DFT results

compound & case & theory & remark & result \\
\hline
unfunctionalized RuAl(110) & ordered monolayer of the alkyne C8H6 (R-C≡CH → RCC* + ½ H2, R = phenyl), 3.99 molecules per nm², 2 per cell & r2SCAN+rVV10 on rev-vdW-DF2 geometries & not checked against measurements; r2SCAN+rVV10's magnetism here may be an artefact & average reaction energy per adsorbate (uncoated surface and gas as reference, negative = favourable) -2.76 eV; surface work function prior to functionalisation 4.81 eV \\
hydroxylated rutile SnO2(110), with 4.7 terminal OH and 4.7 bridging OH per nm² & ordered monolayer of the silanetriol C18H40O3Si (O-H* + R-Si(OH)3 → O-Si(OH)2R* + H2O, R = octadecyl), 4.66 molecules per nm², 2 per cell & BEEF-vdW on rev-vdW-DF2 geometries & not checked against measurements; sensitive to the slab's thickness; the silanes aren't cross-linked & average reaction energy per adsorbate (uncoated surface and gas as reference, negative = favourable) -0.95 eV \\
unfunctionalized TiN(100) & ordered monolayer of the phosphonic acid C18H39O3P (R-PO(OH)2 → RPO3H* + ½ H2, R = octadecyl), 3.74 molecules per nm², 1 per cell & rev-vdW-DF2 & not checked against measurements & average reaction energy per adsorbate (uncoated surface and gas as reference, negative = favourable) -4.46 eV; monolayer formation energy per unit area from the uncoated surface and the gas (negative if favourable) -16.7 eV/nm²; surface work function prior to functionalisation 3.20 eV \\
unfunctionalized NiAl(110) & ordered monolayer of the thiol C11H22S (R-SH → RS* + ½ H2, R = undec-10-enyl), 3.46 molecules per nm², 2 per cell & optB88-vdW on rev-vdW-DF2 geometries & not checked against measurements & average reaction energy per adsorbate (uncoated surface and gas as reference, negative = favourable) -2.30 eV \\